DFT results

AuSn3Te4 (space group R3m), neutral Te on the Au site, 32-site supercell, all Δμ = 0 relative to the elemental phases | HSE06 (remark: doubtful: it includes the strain energy of another functional's geometry) | ΔEf 0.36 eV
Ba2CuZn (space group P6_3/mmc) | WC | calculated bandgap energy 0.00 eV
ScVO4 (space group P2/c), (010) surface, 15.6 Å film | PBEsol | surface energy σ 0.26 J m⁻²
Hf4AlC2Se(11-20) (space group P-6m2), d_slab = 8.3 Å | vdW-DF3-opt1 | D(E) averaged from about 0.2 eV below to about 0.2 eV above EF 0.553 states/eV per atom
ZrTiSn2Se8 (space group P2) | LDA (remark: doubtful: it includes the strain energy of another functional's geometry) | enthalpy of mixing ΔH_mix from the P2/m end members ZrSn3Se8 and ZrTi3Se8 22.47 meV atom⁻¹
Hf2ZrSnS8 (space group Pm), 2D sheet, layer number N = 1 | PET-OMAD-S+D3(BJ) (machine-learned potential) | E_f -1.27 eV/atom
Cu6BiO8 (space group Fm-3m), neutral O vacancy, 30-atom supercell | r2SCAN | D(E) averaged from about 0.4 eV below to about 0.4 eV above EF 0.536 states/eV per atom
Ti2Sn3SSe9 (space group Cm) | HSE03 | D(E) averaged from about 0.4 eV below to about 0.4 eV above EF 0.251 states/eV per atom
InGeTe3 (space group P-31m), 2D sheet, 4 ML | r2SCAN | ionization potential (IP) 5.44 eV
YSc3In2N6 (space group P2/m), neutral Sc vacancy (site 1 of 2), 24-atom supercell | DD-r²SCANH | calculated largest spacing between adjacent energy levels near the Fermi level 1.325 eV | calculated occupied-unoccupied gap 0.000 eV | total magnetization of the cell 2.999 Bohr magnetons | maximum site-projected spin moment 0.381 Bohr magnetons
Pt2Te2Se3S5 (space group P1) | r2SCAN (remark: doubtful: it includes the strain energy of another functional's geometry) | enthalpy of mixing ΔH_mix from the C2/m end members PtTeSe4 and PtTeS4 -0.324 meV atom⁻¹
Mg2NiSi (space group P6_3/mmc) | PBEsol | E_f -0.31 eV/atom